Relaxed structures from a DFT study of the reaction SiH3CH3* → SiH2CH3* + H* on Si-terminated CoSi2(111) precovered with 5.4 CH3 per nm²

They can include metastable forms and reference structures, such as a clean host or a free molecule. Learned potentials proposed many of the starting structures, and made any amorphous part.

A slab (C6Co36H18Si72), relaxed in rev-vdW-DF2 with the first 54 atoms held:
132
Lattice="11.3475 0 0 -5.6737 9.8272 0 0 0 27.5" pbc="T T F"
Si 0 2.184 6
Si 3.783 2.184 6
Si 7.565 2.184 6
Si -1.891 5.46 6
Si 1.891 5.46 6
Si 5.674 5.46 6
Si -3.782 8.735 6
Si 0 8.735 6
Si 3.783 8.735 6
Co 1.891 1.092 6.772
Co 5.674 1.092 6.772
Co 9.456 1.092 6.772
Co 0 4.368 6.772
Co 3.783 4.368 6.772
Co 7.565 4.368 6.772
Co -1.891 7.643 6.772
Co 1.891 7.643 6.772
Co 5.674 7.643 6.772
Si 0 0 7.544
Si 3.783 0 7.544
Si 7.565 0 7.544
Si -1.891 3.276 7.544
Si 1.891 3.276 7.544
Si 5.674 3.276 7.544
Si -3.783 6.552 7.544
Si 0 6.552 7.544
Si 3.783 6.552 7.544
Si 1.891 1.092 9.088
Si 5.674 1.092 9.088
Si 9.456 1.092 9.088
Si 0 4.368 9.088
Si 3.783 4.368 9.088
Si 7.565 4.368 9.088
Si -1.891 7.643 9.088
Si 1.891 7.643 9.088
Si 5.674 7.643 9.088
Co 0 0 9.861
Co 3.783 0 9.861
Co 7.565 0 9.861
Co -1.891 3.276 9.861
Co 1.891 3.276 9.861
Co 5.674 3.276 9.861
Co -3.783 6.552 9.861
Co 0 6.552 9.861
Co 3.783 6.552 9.861
Si 0 2.184 10.633
Si 3.783 2.184 10.633
Si 7.565 2.184 10.633
Si -1.891 5.46 10.633
Si 1.891 5.46 10.633
Si 5.674 5.46 10.633
Si -3.782 8.735 10.633
Si 0 8.735 10.633
Si 3.783 8.735 10.633
Si 1.873 3.248 12.148
Si 5.675 3.26 12.142
Si 9.459 3.259 12.14
Si -0.014 6.526 12.141
Si 3.775 6.531 12.134
Si 7.565 6.54 12.14
Si -1.911 9.799 12.149
Si 1.882 9.806 12.134
Si 5.67 9.81 12.134
Co -0.017 2.151 13.042
Co 3.766 2.159 12.98
Co 7.548 2.156 13
Co -1.907 5.437 13.032
Co 1.869 5.426 13.01
Co 5.657 5.438 13
Co -3.81 8.718 13.04
Co -0.03 8.708 13.008
Co 3.752 8.704 13.007
Si 5.674 1.07 13.533
Si 9.447 1.065 13.524
Si 3.778 4.36 13.534
Si 7.563 4.353 13.534
Si 1.875 7.623 13.519
Si 5.655 7.631 13.524
Si 1.892 1.081 13.584
Si -0.013 4.353 13.567
Si -1.905 7.623 13.567
Si 4.46 2.559 15.183
Si 8.274 2.539 15.262
Si 0.677 2.562 15.295
Si -1.21 5.841 15.334
Si 2.582 5.875 15.261
Si 6.355 5.867 15.264
Si -3.111 9.115 15.297
Si 0.714 9.099 15.259
Si 4.482 9.123 15.301
Co 10.165 1.476 15.602
Co 8.247 4.738 15.639
Co 2.613 8.046 15.589
Co 6.373 8.036 15.603
Co 2.601 1.491 15.74
Co 6.364 1.484 15.666
Co 4.485 4.743 15.668
Co 0.723 4.762 15.666
Co -1.184 8.053 15.667
Si 6.365 3.656 16.444
Si 4.479 0.379 16.472
Si 2.581 3.67 16.474
Si 8.279 0.383 16.62
Si -1.19 3.654 16.628
Si -3.095 6.942 16.629
Si 0.719 6.954 16.623
Si 4.485 6.952 16.621
Si 0.685 0.381 16.653
C 0.726 0.381 18.55
C 8.156 0.421 18.512
C -1.205 3.645 18.527
C 4.449 6.814 18.513
C -3.122 6.889 18.527
C 0.678 6.937 18.522
H 7.873 1.431 18.845
H 3.725 6.039 18.807
H 1.745 0.145 18.889
H 0.462 1.377 18.934
H 9.504 2.834 18.902
H -0.184 3.499 18.91
H -1.594 4.595 18.918
H 7.618 6.04 18.877
H 0.057 6.105 18.881
H 5.437 6.51 18.888
H -2.102 6.774 18.919
H 1.691 6.803 18.925
H -3.543 7.819 18.934
H 0.26 7.879 18.907
H 1.702 9.552 18.851
H 9.109 0.143 18.986
H 4.163 7.764 18.987
H 5.705 9.468 18.972
